First-principles data

Crystal	Space group	Case	Method	Remark	Result
MgZr3Ir2NiZn2	#38	-	DFT (PBEsol)	-	electronic density of states near the Fermi level (within about 0.2 eV) 0.682 states/eV per atom; Voigt–Reuss–Hill shear modulus 49.04 GPa; Young's modulus E in the Hill approximation 132.2 GPa; VRH Poisson's ratio 0.348; longitudinal wave velocity of the polycrystalline aggregate 4.669 km s⁻¹; vt (polycrystal) 2.255 km s⁻¹
Ba3Sr2Nb4O15	#156	-	SevenNet-0+D3(BJ) (machine-learned potential)	-	average volume per atom 14 A^3/atom
ZnIn2SnN4	#6	-	HISS	-	calculated Eg 1.4 eV
Hf4CrN5	#166	-	r2SCAN meta-GGA	-	magnetization M 0.2 μ_B/atom
ScGa2AlN4	#6	4 GPa	PBE0	-	calculated Eg (direct) 4.880 eV
HgTe	#194	0.5 GPa	HISS	doubtful: it relaxed to a cell whose proportions differ from the given one's by over 8%	electronic density of states near the Fermi level (within about 0.2 eV) 0.102 states/eV per atom
CuS2F	#20	-	SG4	-	calculated Eg 0.0 eV
Ti4GeC2P	#187	-	PET-MAD-S 1.6 (machine-learned potential)	-	compression modulus 154 GPa
Li2AlBSe4	#82	-	r2SCAN meta-GGA	-	C13 42.18 GPa; C33 61.70 GPa; C44 37.58 GPa; VRH Poisson's ratio 0.287; longitudinal wave velocity of the polycrystalline aggregate 4.649 km s⁻¹; vt (polycrystal) 2.540 km s⁻¹
Ba5Bi4	#64	2 GPa	CHGNet 0.3.0 (machine-learned potential)	-	average volume per atom 41 A^3/atom
RuFeCoGa	#216	-	HSE06 hybrid DFT	-	calculated Eg 0.0 eV
TiNb2Ru4Al	#166	R-3m ordered phase, 50% dissimilar pairs	r2SCAN+SOC	-	electronic density of states near the Fermi level (within about 0.4 eV) 0.496 states/eV per atom